{"formula": "vacant O site near the interface of SiO₂ on the (001) surface of Si₀.₇₅Ge₀.₂₅ strained to Si", "case": "site in the amorphous SiO₂ film, 2.1 Å off interface 2, CN = 2 (Si)", "xc": "HSE06 hybrid DFT", "remark": "one site in one model; one charge is only metastable; this method missed its lab check", "Fermi level position above the Si₀.₇₅Ge₀.₂₅ VBM where the stable charge state changes between +2 and +1 [eV]": -0.67, "depth of the (+2/+1) level below the Si₀.₇₅Ge₀.₂₅ conduction band minimum [eV]": 1.58, "E_t − E_v (+2/+1), a-SiO₂ [eV]": 3.59, "E_CBM(a-SiO₂) − ε(+2/+1) [eV]": 3.88, "Fermi level position above the Si₀.₇₅Ge₀.₂₅ VBM where the stable charge state changes between +2 and 0 [eV]": -1.48, "depth of the (+2/0) level below the Si₀.₇₅Ge₀.₂₅ conduction band minimum [eV]": 2.39}
{"formula": "Si dangling bond (backed by one Ge, one O and one Si) with added O near the interface of HfO2/SiO2 on Si0.75Ge0.25(001) strained to Si", "case": "0.6 Å into the Si₀.₇₅Ge₀.₂₅ from interface 1, its upper (001) face against SiO₂", "xc": "HISS", "remark": "one site in one model; a lower structure may be missing; the passivant also bonds to other atoms; the defect moves or rebonds away from this site; the same calculation in HSE06 missed its lab check", "Fermi level position above the Si₀.₇₅Ge₀.₂₅ VBM where the stable charge state changes between +1 and -1 [eV]": 0.52}
{"formula": "a Si vacancy near the interface of pseudomorphic Si0.75Ge0.25 on Si(001)", "case": "0.7 Å into the Si from interface 1, at a site bonded to 4 Si", "xc": "HISS", "remark": "one site in one model; a nearby site is lower; a lower state of another sort isn't counted; the same calculation in HSE06 missed its lab check", "Fermi level position above the Si₀.₇₅Ge₀.₂₅ VBM where the stable charge state changes between +1 and 0 [eV]": 0.20, "Fermi level position above the Si₀.₇₅Ge₀.₂₅ VBM where the stable charge state changes between 0 and -1 [eV]": 0.60, "Fermi level position above the Si₀.₇₅Ge₀.₂₅ VBM where the stable charge state changes between -1 and -2 [eV]": 0.85}